Calculated properties

* WAl12 (Im-3), Cd substituting for W, 1 in 4: r2SCAN meta-GGA (remark: doubtful) D(E) averaged from about 0.4 eV below to about 0.4 eV above EF 0.275 states/eV per atom
* ZrPtGe (P63mc, hexagonal), (11-20) surface, 8.6 Å thin film: r2SCAN meta-GGA average nearest-neighbour interatomic distance 2.597 angstrom, film thickness measured between the outermost atomic centers 6.887 angstrom, min. internuclear distance 2.445 angstrom
* Ti3MoCo2, (101) film, about 9 Å thick ({310} on the underlying cubic axes), with Ir for the outermost Co: DFT (PBEsol) magnetic moment per atom 0.15 μB per atom
* Mg2Zn3STe4 (R3m), (11-20) surface, 4.3 Å film: HSEsol theoretical min. direct gap 3.377 eV
* Y5SnSe4 (I4/m, tetragonal), (100) surface, 13.7 Å thin film: HISS (remark: doubtful) D(E) averaged from about 0.2 eV below to about 0.2 eV above EF 0.365 states/eV per atom
* BaCoO3 (Cmcm, orthorhombic), (100) surface, 8.5 Å thin film: HISS (remark: doubtful) theoretical energy gap 2.32 eV
* Ag2VAsO6 (P-1): GAM theoretical largest eigenvalue gap in the neighborhood of the Fermi level 1.621 eV, theoretical ε(lowest unoccupied) − ε(highest occupied) 1.621 eV
* Na2ThF6 (P321, trigonal), (10-10) surface, 5.2 Å thin film: OFR2 E_vac − E_VBM 7.41 eV
* Ca2MnO4 (Cmce, orthorhombic), neutral missing Mn atom, 28 atoms/cell: r2SCAN meta-GGA (remark: not the ground state) average outward displacement of the defect's nearest neighbors 0.102 angstrom, maximum host-atom displacement 0.234 angstrom
* V3S4 (P63/m, hexagonal), Mo dopant on a vanadium site, on 1 of 12 sublattice sites: HSE06 hybrid DFT energy of substitution 0.65 eV
* Sn2Sb2STe4 (P-3m1), Ge substituting for Sb, 1 in 8: mBEEF theoretical largest eigenvalue gap in the neighborhood of the Fermi level 0.246 eV, theoretical ε(lowest unoccupied) − ε(highest occupied) 0.000 eV
* CuSO4 (P-42c), neutral Cu vacancy, 24-atom cell: DFT (PBEsol) D(E) averaged from about 0.4 eV below to about 0.4 eV above EF 0.385 states/eV per atom, spin polarization near the Fermi level -8.27 %, net spin magnetisation per cell 4.98 μ_B, maximum site-projected spin moment 0.829 μ_B